formula; system; theory; remark; result
Cl-substituted cubic SrTiO3 (Pm-3m) ([Cl] = 1.0×10²¹ cm⁻³, 2.08% of O sites); periodic neutral impurities, r2SCAN lattice of the undoped host, spin-orbit coupling neglected; HSE06 on r²SCAN geometries; "not checked against measurements; forms that distort the whole host were lower"; "energy shift on doping of the lowest component of the split conduction band minimum 0.004 eV; spectral weight of the lowest level formed by splitting of the conduction band edge E_c 63 %; shift of the second-lowest split CBM level upon doping 0.061 eV; spectral weight of the second-lowest level of the split conduction band edge 33 %"
rupture of the Al-N linkage in the Al(NH2)2(NH3)-NHAl(NH2)2(NH3) cluster (a model of AlN) by H2O2 with its O-O bond intact, in water; with 3 extra explicit water molecules and 1 M etchant, route where the new group first attaches to the metal; ωB97M-V/SMD//B3LYP-D4; "this method missed its lab check; includes the metal's uptake of water; the metal may hold too few waters; forms with a further bridge, which can be much lower, were left out"; "electronic energy of the pre-reaction complex with respect to the separated reactants -327.0 kJ mol⁻¹; electronic energy ΔE of the first TS (formation of the aluminum-oxygen bond) with the isolated reactants as zero -289.2 kJ mol⁻¹; electronic energy of the intermediate (bond intact, new non-water ligand on the metal) relative to separated reactants -336.0 kJ mol⁻¹; TS2 electronic energy (Al-N bond breaks, vs. free reactants) -281.6 kJ mol⁻¹; electronic energy of the post-reaction complex with respect to the separated reactants -333.0 kJ mol⁻¹"
dissociation of [La(C3H2O4)(H2O)8]⁺ into [La(C3H2O4)(OH)(H2O)6], H2O and H⁺ in water; ligand, in any protonation state: malonate; PBE0-D3(BJ)/SMD//B3LYP-D4 with no outer waters and a literature proton hydration energy; "the same calculation in ωB97M-V/SMD missed its lab check; the method's mean absolute error on like measurements is 4.1 log units"; pK_a at 25 °C 12.0
ferroelectric o-phase (Pca21) HfO2 (001) layer between two grounded W (110) contacts; 8 cation planes thick, bcc W strained to fit the film, abrupt single-domain model, polarization counted from cubic fluorite, with 1 O added for each outermost cation at its top interface, polarized toward the top interface; r²SCAN+rVV10; "not checked against measurements; includes any change in the interface's reconstruction"; energy relative to the stoichiometric interface (O2 reference at 0 K, uncorrected) -4.13 eV per O added